DFT results

With rev-vdW-DF2, we obtain for Li5PS (P4/mmm) (-0.8% uniaxial strain along [001]) a ΔE vs. the undeformed cell of 0.169 meV atom⁻¹ and a uniaxial normal stress (compression negative) of -0.480 GPa.

Calculations on HfVI6 (C2/m) (+1.5% biaxial strain in the (0001) plane, other dimensions held) with HSEsol yield a total magnetic moment per atom of 0.00 μB per atom.